{"formula": "Cd", "sg": "P63/mmc", "case": "cleavage on the (0001) plane, cut between atomic planes 2.90 Å apart", "xc": "DFT (r2SCAN)", "rigid decohesion energy at an opening of 1.05 Å [J/m^2]": 0.267, "rigid decohesion energy at an opening of 1.4 Å [J/m^2]": 0.356, "rigid decohesion energy at an opening of 1.9 Å [J/m^2]": 0.446, "rigid decohesion energy at an opening of 2.6 Å [J/m^2]": 0.516, "rigid decohesion energy at an opening of 3.6 Å [J/m^2]": 0.553, "unrelaxed cleavage energy at full separation [J/m^2]": 0.566}
{"formula": "Al2O3", "sg": "R-3c", "case": "cleavage fracture on (01-11) planes, corundum-type structure, a corrugated cut whose sides interlock by 0.44 Å, with O outermost on both sides", "xc": "DFT (r2SCAN)", "remark": "this cut was chosen for its relaxed work, and a flat one may break fewer bonds", "rigid decohesion energy at an opening of 1.4 Å [J/m^2]": 5.083, "rigid decohesion energy at an opening of 1.9 Å [J/m^2]": 5.865, "rigid decohesion energy at an opening of 2.6 Å [J/m^2]": 6.358, "rigid decohesion energy at an opening of 3.6 Å [J/m^2]": 6.585, "unrelaxed cleavage energy at full separation [J/m^2]": 6.662}